When an O atom (bonded to 2 Ga and 1 Zn; 3.26 Å from the defect) at interstitial H (charge -1; as H on metal; nearest metals Zn at 1.6 Å, Zn at 2.0 Å, Zn at 2.6 Å, Ga at 3.1 Å and Ga at 3.2 Å) in low-density amorphous InGaZnO₄ (5.53 g/cm³) is calculated with HSE06 on r²SCAN geometries (remark: such values missed their lab check; a learned potential made the glass; usually not the lowest form at this charge), the ¹⁷O quadrupolar coupling constant C_Q is 4.96 MHz.